First-principles data

WAlO4 (space group C2/m), Co dopant on an Al site (Co(Al)), doped with 25% cobalt; r2SCAN+rVV10 (remark: doubtful: the moment doesn't fit the electron count, so bands are partly filled on this k-mesh); calculated widest gap near the Fermi level: 0.337 eV; calculated gap between filled and empty levels: 0.000 eV
InSiTe3, neutral missing Te atom (v(Te)) in a sheet, 30-site supercell; LDA (VWN); calculated widest gap near the Fermi level: 0.783 eV; calculated gap between filled and empty levels: 0.783 eV
Li2ZnGeS4 (space group Pc), Si dopant on a Ge site (Si(Ge)), substituted fraction x = 1/8; DD-r2SCANH; calculated widest gap near the Fermi level: 4.662 eV; calculated gap between filled and empty levels: 4.662 eV; vs observed: undoped Li2ZnGeS4 (β, monoclinic, Pc): band gap = 3.49 eV
Ga4Al4NP7 (space group Cm), neutral O at an interstitial site (O(i)), 32-site supercell; AK13 (remark: doubtful: the cells may differ in a second way, such as a distortion that only some of them made, so their differences needn't come from the stated change); calculated widest gap near the Fermi level: 1.762 eV; calculated gap between filled and empty levels: 1.762 eV
YMg7C8N16 (space group C2/m), small pair separation; HISS; calculated widest gap near the Fermi level: 4.699 eV; calculated gap between filled and empty levels: 0.553 eV
BeCdO2 (space group I-42d), N dopant on an O site (N(O)), doped with 12.5% nitrogen; PBE0; calculated widest gap near the Fermi level: 2.530 eV; calculated gap between filled and empty levels: 2.530 eV; net spin moment of the cell: 1 μB; largest spin moment on one atom: 0.560 μB
CaRuO4 (space group I4_1/amd); TASK; calculated widest gap near the Fermi level: 1.191 eV; calculated gap between filled and empty levels: 1.191 eV
SrZnC2N4 (space group P2_1/m), neutral C-on-Zn antisite (C(Zn)), 32-site supercell; DD-r2SCANH; calculated widest gap near the Fermi level: 4.556 eV; calculated gap between filled and empty levels: 4.556 eV